Simulation summary

The initial uptake of MoCl5 after the inhibitor benzenethiol (100 Pa; a full layer wherever it stays) on pair of bare Mo(110) and, as its reference, amorphous SiO$_2$ with 4.1 OH/nm² (precursor at 10 Pa) was studied in transition-state theory on r2SCAN+rVV10 (no better than guessing on published processes) (remark: this method missed its lab check on sticking probabilities; first steps on ideal surfaces, not a film's selectivity; one patch of a glass that a learned potential made; the slab has a lower form; this approach missed its lab check on selectivity; uptake on Mo(110) may be too high; uptake on SiO2 may be too low), where its log10 of the Mo(110)/SiO$_2$ uptake rate ratio at 250 °C equals 1.0, its log10 of the Mo(110)/SiO$_2$ uptake rate ratio at 400 °C equals 1.8 and its log10 of the Mo(110)/SiO$_2$ uptake rate ratio at 550 °C equals 2.2.